At the r2SCAN level, a near-interfacial H_i defect in the SiO2-on-4H-SiC(11-20) structure (1.8 Å into the amorphous SiO2 from interface 1, bonded to 1 O at charge +1, bonded to 1 O at charge -1) (remark: one site in one model; a metastable level in HSE06; the H stays a proton, with its electrons on the stack's own atoms; the same calculation in HSE06 missed its lab check) shows a thermodynamic charge-state transition energy (0/-1) measured from the valence band top of 4H-SiC of 1.11 eV.